| formula | space group | case | method | remark | result |
|---|---|---|---|---|---|
| excess Cd atom in non-crystalline Al$_2$O$_3$ | - | net charge +2, Fermi energy at midgap, cell average over ground-state sites | DD-PBE0 on r²SCAN geometries | not checked against measurements; a learned potential made the glass | incorporation energy relative to an isolated Cd atom -0.53 eV |
| polycrystalline fcc Ag metallization line with a 0.5 nm insulating liner | - | depth-to-width ratio 2, at 295 K, specularity p = 0, grain length equal to conductor width | r²SCAN + a Boltzmann-Landauer line model | not checked against measurements; some of the line model's inputs missed their lab checks; the comparison may favor copper; the grain boundaries' resistance may not be converged; the grain boundaries' resistance may depend on the cell | ratio of line resistance to that of Cu with a 2 nm liner, 10 nm trench 0.546; ratio of line resistance to that of Cu with a 2 nm liner, 20 nm trench 0.843; ratio of line resistance to that of Cu with a 2 nm liner, 50 nm trench 1.01 |
| 4H-silicon carbide | P6$_3$mc, No. 186 | $\mathrm{N_{i}}$-$\mathrm{H_{i}}$, M$_{tot}$ = 1 μ_B at q = +1, M$_{tot}$ = 0 μ_B at q = 0 | HISS | such barriers missed their lab check, and real ones can be far lower | Marcus barrier height for electron trapping at the defect with charge +1 2.38 eV; classical hole capture barrier at charge 0 from the configuration coordinate diagram 0.03 eV; Marcus barrier for hole capture in charge state 0 0.03 eV |
| CCC/IrSi(011), Si-terminated, axes b < a < c | - | - | rev-vdW-DF2 | this method missed its lab check | reaction energy of formation from gaseous CH$_4$ and gaseous H$_2$ 6.32 eV |
| tmm adsorbed on N-terminated ε-TaN(10-11) | - | tmm: trimethylenemethane | optB88-vdW//rev-vdW-DF2 | the same calculation in rev-vdW-DF2 missed its lab check | reaction energy of formation from gaseous CH$_4$ and gaseous H$_2$ 1.78 eV |
| the gas-phase dissociative ionization e⁻ + InMe2(NH3) → InMe(NH3)⁺ + CH3 + 2 e⁻ | - | - | ωB97M-V//ωB97X-D3(BJ) | not checked against measurements | 0 K thermochemical limit for the reaction 7.88 eV |
| Al(CH$_3$)$_3$_ad → Al(CH$_3$)$_2$_ad + CH$_3$_ad on CuAl$_2$(001) (θ phase, Al-terminated, 6.8 preadsorbed CH$_3$/nm²) | - | periodic surface cell of 1.46 square nanometres | optB88-vdW//rev-vdW-DF2 | this method puts whole depositions too far uphill; the surface itself rearranges; the layer rearranges into a higher form than its reference, and a lower one may exist | Δ$_r$E for separately adsorbed species 0.73 eV |
| β-Si$_3$N$_4$(0001) terminated with 6.0 NH$_2$ and 6.0 NH groups per nm² | - | reaction N-SiH2Cl* + NH2 → N-SiHCl* + NH3 (hydrogen abstraction by a radical; following N-H* + SiH2Cl2 → N-SiH2Cl* + HCl; the grafted Si is bonded to one NH of the surface), computational cell spanning 1.50 nm^2 | rev-vdW-DF2//r²SCAN+rVV10 | not checked against measurements; no other adsorption site was searched | reactant E$_{ad}$ (negative for exothermic adsorption) -0.24 eV |
| isolated neutral Br–Bi atom pair | - | ΔE = E$_{pair}$ − ΣE_atom, lowest electronic state identified | scalar-relativistic PBE0 | not checked against measurements; lacks spin-orbit coupling, which matters here | interaction potential at an internuclear distance of 1.8 Å 7.985 eV; interaction potential at an internuclear distance of 2 Å 1.466 eV; interaction potential at an internuclear distance of 2.2 Å -1.431 eV; interaction potential at an internuclear distance of 2.4 Å -2.526 eV |
| B20 PtAl | P2$_1$3, No. 198 | r2SCAN-optimized geometry | LAK + Boltzmann transport with a constant mean free path | the same calculation in r2SCAN missed its lab check | apparent carrier concentration from the magnitude of the mean Hall coefficient at 295 K 0.409 ×10²² cm⁻³; Hall mobility per nm of mean free path at 295 K 3.83 cm²/(V s) |
| gaseous WF5(OH)⁻ | - | doublet, anion of: pentafluoro(hydroxo)tungsten | ωB97X-D3(BJ) | - | W Hirshfeld charge 0.66 e; lowest net atomic charge on F from Hirshfeld population analysis -0.31 e; maximum F partial atomic charge (Hirshfeld) -0.25 e; Hirshfeld (stockholder) charge of coordinated OH -0.24 e; spin population (Hirshfeld) of the tungsten atom 0.79; minimum stockholder (Hirshfeld) spin population at an individual F atom 0.00 |
| Mn impurity in a Σ7 [$\bar{1}$11](321) symmetric tilt boundary of FCC Ir | - | on Ir sites, solute coverage 1.21 atoms/nm² | LDA | - | Mn dopant magnetic moment 2.52 μ_B |
| amorphous In-Ga-Zn oxide (In:Ga:Zn = 3:1:1) | - | In atom (bonded to 6 O; 3.26 Å from the defect) at interstitial H (charge -1; as H on metal; nearest metals Ga at 1.7 Å, In at 1.8 Å, Zn at 2.7 Å, In at 3.2 Å and In at 3.3 Å) | r2SCAN | not checked against measurements; a learned potential made the glass; usually not the lowest form at this charge; without the cell's charged background, about 0.2 eV higher per unit of positive charge; with the core hole its sign may differ | In 1s binding energy shift without final-state effects, relative to the In average in the defect-free film -0.16 eV; initial-state In 1s core-level binding energy shift relative to the same atom in the defect-free structure -0.13 eV |
| nitrided SiO$_2$ on (001) silicon | - | O atom (bonded to 2 Si at 1.61 to 1.64 Å with an angle of 152°; 2.0 Å from the defect's centre; 5.5 Å into the amorphous SiO2 from the interface) at a Si dangling bond (backed by three O) with added F (charge 0; 5.6 Å into the amorphous SiO2 from the interface) in a stack | HSE06 ΔSCF | atoms' shifts narrowly missed their lab check; one small model of the interface | O 1s BE shift (reference: mean peak position inside the amorphous SiO$_2$, defect absent) 0.32 eV |
| α-cristobalite SiO$_2$(101) slab bearing 4.9 single silanols (≡Si-OH) per square nanometer of surface | - | band of the symmetric In-C stretch of CH3 bonded to In (one mode per cell) at the reacting site after the step O-H* + InMe3 → O-InMe2* + CH4, slab model with a cell area of 1.6 nm² | r²SCAN+rVV10 | the product may have lower forms | mean length of the bonds involved in the stretch 2.139 Å; interatomic force constant along the bond axis, from the Cartesian Hessian 10.4 eV/Å² |
| H-terminated Si(100)-(2×1) (one H per dimer atom) | - | C atom (in C10H14IrO4; bonded to H and 2 C; one of 2 alike) of the adsorbed product of the step Si-H* + Ir(acac)3 → Si-Ir(acac)2* + Hacac, areal coverage of 0.85 per square nanometer | r²SCAN on r²SCAN+rVV10 geometries | the product may have lower forms | ground-state partial charge on C from Bader analysis 0.04 e; Bader charge of C with the core hole (hole charge included) -1.27 e; number of electrons gained by the adsorbate on core-hole formation from Bader analysis, which overestimates the charge transfer 0.19; max–min spread in initial-state C 1s chemical shifts among like atoms 0.10 eV |
| a vacancy of O at the 180° domain wall on (010) in polar orthorhombic (Pca21) HfO2 | - | with the tetragonal pattern reversed and the polar layers in register, which is locally Pbca, charge +2, defect at (0.25, 0.75, 0.25) of the non-polar parent's cell, 3-fold O site, one defect per 53 Å² of wall | r²SCAN on r²SCAN+rVV10 geometries | not checked against measurements; uncorrected for its images' field, which can attract the wall | binding energy of the defect to the domain wall, positive for attraction -0.002 eV; absolute energy difference between the two domains 0.000 eV |
| CH$_3$CHCHC adsorbate on (021)-oriented C49 TiSi$_2$ terminated by its Si plane (lattice constants a < c < b) | - | - | rev-vdW-DF2 | this method missed its lab check | reaction energy of formation from gaseous CH$_4$ and gaseous H$_2$ 3.38 eV |
| bare Mo(110) | - | reaction MoCl5 → MoCl4* + Cl* at a full inhibitor layer of hexafluoroacetylacetone (enol) (bound by Hhfac → C5HO2F6* + ½ H2; 2.6 per nm²), 1.54 nm² cell | rev-vdW-DF2//r²SCAN+rVV10 | not checked against measurements; its electronic state is in doubt | energy change of reaction from isolated reactants to adsorbed products -0.73 eV |
| Si–O bond cleavage by HCl in the low-k organosilicate cluster model Si(CH$_3$)(OH)$_2$-OSiH$_3$ in aqueous solution | - | associative route in 1 M pre-associated etchant with 3 extra explicit solvent waters | ωB97M-V/SMD//B3LYP-D4 | this method missed its lab check | electronic part (gas phase) of the Gibbs activation barrier at 25 °C -11.1 kJ mol⁻¹; implicit-solvent correction to the activation free energy at 25 °C 42.2 kJ mol⁻¹; zero-point vibrational energy (ZPVE) contribution to the Gibbs energy of activation at 25 °C 1.2 kJ mol⁻¹; thermal enthalpy correction to ΔG‡ (excluding ZPE) at 25 °C 1.4 kJ mol⁻¹; −TΔS contribution to ΔG‡ at 25 °C 49.9 kJ mol⁻¹ |
| clean Co(0001) surface | - | reaction MoO2Cl2 → MoO2Cl* + Cl* at a full inhibitor layer of ethanol (bound by EtOH → C2H5O* + ½ H2; 5.4 per nm²), 1.47 nm² periodic slab model | r²SCAN+rVV10 | not checked against measurements; the inhibitors move aside, over an unknown barrier | energy change of reaction from isolated reactants to adsorbed products -1.68 eV |
| α-germanium | - | Pd diffusing interstitially, path: the lowest for long-range travel, charge 0 | HSE06 | - | diffusion energy barrier 0.06 eV |
| amorphous InGaZnO4 of low density (4.75 g/cm³) | - | O atom (bonded to 1 In, 2 Ga and 1 Zn; 3.84 Å from the defect) at interstitial H (charge -1; as a hydroxyl; nearest metals Ga at 2.5 Å, Zn at 2.7 Å, In at 2.8 Å, In at 3.1 Å and In at 3.1 Å) | r2SCAN | such values missed their lab check; a learned potential made the glass; metals trap two of the electrons, and in HSE06 such forms are almost never as stable as charge +1; includes a lasting rearrangement of the glass | electric quadrupole coupling constant C_Q of the O-17 nucleus -3.39 MHz; η$_Q$ 0.64 |
| HZO | Pc, No. 7 | $\mathrm{F_{i}}$ defect, alloy with ordered site occupancies, in the most stable geometry found along its diffusion pathway | PBEsol | a rival form or path lies close; not checked against measurements | relaxation volume of the defect with charge -1, electron chemical potential at the VBM 5.8 Å3; relaxation volume ΔV$_{rel}$ of the -1 charge state, Fermi energy at the conduction band edge 3.5 Å3 |